[transition-state theory on optB88-vdW//r2SCAN+rVV10] amorphous Si₃N₄ film surface with NH₂ and NH site densities of 4.3 and 4.3 nm⁻², respectively, reaction [C5HF6O2]* + Ru(tmm)(CO)3 → [C5HF6O2]Ru(tmm)(CO)2* + CO (Ru(tmm)(CO)3 = tricarbonyl(trimethylenemethane)ruthenium) at a full inhibitor layer of hexafluoroacetylacetone (enol) (bound by Hhfac + NH2* → C5HO2F6* + NH3; 1.7 per nm²), 1.16 nm² slab cell, gas phase at 10 Pa (remark: not checked against measurements; its edge-sharing tetrahedra may be unusually reactive; one patch of a glass that a learned potential made; the slab has a lower form; with estimated vibrations): Arrhenius activation energy of the reaction from the adsorbed state (250 °C) = 2.03 eV, log10 of the rate constant of the reaction from the adsorbed state in s⁻¹ (250 °C) = -6.1, log10 of the reverse rate constant in s⁻¹ (250 °C) = 9.9, log10 of the reaction probability per collision (250 °C) = -18.1
[transition-state theory on rev-vdW-DF2//r2SCAN+rVV10] methylated amorphous SiO₂ with 2.8 × 10¹⁴ Si-CH₃/cm² and 1.4 × 10¹⁴ OH/cm² (SiOCH model), reaction OH* + Hacac → acac* + H2O (Hacac = acetylacetone (enol)), 1.45 nm² slab cell, gas phase at 10 Pa (remark: this method missed its lab check on sticking probabilities; a higher saddle may lie on the way; a lower path may exist; one patch of a glass that a learned potential made; the slab may have a lower form): Arrhenius activation energy of the reaction from the adsorbed state (250 °C) = 1.37 eV, log10 of the rate constant of the reaction from the adsorbed state in s⁻¹ (250 °C) = -1.1, log10 of the reverse rate constant in s⁻¹ (250 °C) = 8.4, log10 of the reaction probability per collision (250 °C) = -12.1
[transition-state theory on rev-vdW-DF2//r2SCAN+rVV10] bare Cu(111) slab, reaction Ru(tmm)(CO)3 → Ru(tmm)(CO)2* + CO* (Ru(tmm)(CO)3 = tricarbonyl(trimethylenemethane)ruthenium) at a full inhibitor layer of hexafluoroacetylacetone (enol) (bound by Hhfac → C5HO2F6* + ½ H2; 2.7 per nm²), less one molecule per cell,, 1.48 nm² slab cell, gas phase at 10 Pa (remark: not checked against measurements; the inhibitors move aside, over an unknown barrier; with estimated vibrations): Arrhenius activation energy of the reaction from the adsorbed state (250 °C) = 0.49 eV, log10 of the rate constant of the reaction from the adsorbed state in s⁻¹ (250 °C) = 8.4, log10 of the reverse rate constant in s⁻¹ (250 °C) = 6.3, log10 of the forward rate per site in s⁻¹, ignoring the reverse reaction (250 °C) = 0.6
[transition-state theory on rev-vdW-DF2//r2SCAN+rVV10] bare W(110) slab, reaction HfCl4 → HfCl3* + Cl* at a full inhibitor layer of butylphosphonic acid (bound by BuPO3H2 → PC4H10O3* + ½ H2; 5.4 per nm²), less one molecule per cell,, 1.48 nm² slab cell, gas phase at 10 Pa (remark: not checked against measurements; from a constrained structure, not a true saddle; the inhibitors move aside, over an unknown barrier; the reference layer relaxed to a lower form; the top may be a constrained point on the way into the layer; with estimated vibrations): Arrhenius activation energy of the reaction from the adsorbed state (250 °C) = 1.08 eV, log10 of the rate constant of the reaction from the adsorbed state in s⁻¹ (250 °C) = 1.6, log10 of the reverse rate constant in s⁻¹ (250 °C) = 4.6, log10 of the forward rate per site in s⁻¹, ignoring the reverse reaction (250 °C) = -7.7
[transition-state theory on rev-vdW-DF2//r2SCAN+rVV10] bare Mo(110) slab, reaction HfCl4 → HfCl3* + Cl* at a full inhibitor layer of (dimethylamino)trimethylsilane (bound by SiMe3(NMe2) → SiC5H14N* + ½ H2; 2.0 per nm²), 1.54 nm² slab cell, gas phase at 10 Pa (remark: not checked against measurements; from a constrained structure, not a true saddle; other bonds change too; the inhibitors move aside, over an unknown barrier; the rate leaves out the wait in a deeper state, so may be far too fast; the top may be a constrained point on the way into the layer; with estimated vibrations): Arrhenius activation energy of the reaction from the adsorbed state (250 °C) = 0.30 eV, log10 of the rate constant of the reaction from the adsorbed state in s⁻¹ (250 °C) = 9.1, log10 of the reverse rate constant in s⁻¹ (250 °C) = -1.7, log10 of the reaction probability per collision (250 °C) = -4.8
[transition-state theory on rev-vdW-DF2//r2SCAN+rVV10] bare Ru(0001) slab, reaction Ru(cymene)(chd) → C16H21Ru* + H* (by C-H scission; Ru(cymene)(chd) = (1,3-cyclohexadiene)(p-cymene)ruthenium) at a full inhibitor layer of aniline (bound by aniline → C6H6N* + ½ H2; 1.9 per nm²), 1.57 nm² slab cell, gas phase at 10 Pa (remark: not checked against measurements; with estimated vibrations): Arrhenius activation energy of the reaction from the adsorbed state (250 °C) = 0.65 eV, log10 of the rate constant of the reaction from the adsorbed state in s⁻¹ (250 °C) = 6.0, log10 of the reverse rate constant in s⁻¹ (250 °C) = 9.0, log10 of the reaction probability per collision (250 °C) = -4.5
[transition-state theory on rev-vdW-DF2//r2SCAN+rVV10] amorphous Al2O3 with 7.2 OH per nm², reaction [C2H5S]* + Mo(CO)6 → [C2H5S]Mo(CO)5* + CO at a full inhibitor layer of ethanethiol (bound by EtSH + OH* → C2H5S* + H2O; 4.5 per nm²), 1.11 nm² cell, gas at 10 Pa (remark: not checked against measurements; one patch of a glass that a learned potential made; the slab has a lower form; with estimated vibrations): Arrhenius activation energy of the reaction from the adsorbed state (250 °C) = 1.21 eV, log10 of the rate constant of the reaction from the adsorbed state in s⁻¹ (250 °C) = 1.2, log10 of the reverse rate constant in s⁻¹ (250 °C) = 8.5, log10 of the reaction probability per collision (250 °C) = -12.8
[transition-state theory on rev-vdW-DF2//r2SCAN+rVV10] clean TiN (100) facet, reaction SiH3(NSi2H6) → SiH2(NSi2H6)* + H*, 1.16 nm² slab cell, gas phase at 10 Pa (remark: this method missed its lab check on sticking probabilities; with estimated vibrations): Arrhenius activation energy of the reaction from the adsorbed state (250 °C) = 0.97 eV, log10 of the rate constant of the reaction from the adsorbed state in s⁻¹ (250 °C) = 4.3, log10 of the reverse rate constant in s⁻¹ (250 °C) = 9.6, log10 of the reaction probability per collision (250 °C) = -2.0
[transition-state theory on ωB97M-V//r2SCAN+rVV10] a-HfO₂ (6.7 OH/nm²), reaction O-H* + HfCl4 → O-HfCl3* + HCl at a full inhibitor layer of 3-hexyne (bound by hexyne + H* → C6H11*; 2.5 per nm²), less one molecule per cell,, 1.19 nm² slab cell, gas phase at 10 Pa (remark: not checked against measurements; one patch of a glass that a learned potential made; with estimated vibrations): Arrhenius activation energy of the reaction from the adsorbed state (250 °C) = 0.69 eV, log10 of the rate constant of the reaction from the adsorbed state in s⁻¹ (250 °C) = 6.4, log10 of the reverse rate constant in s⁻¹ (250 °C) = 6.2, Arrhenius activation energy of desorption of the gaseous product (250 °C) = 0.39 eV, log10 of the rate constant of desorption of the gaseous product in s⁻¹ (250 °C) = 10.4, log10 of the reaction probability per collision (250 °C) = 0.0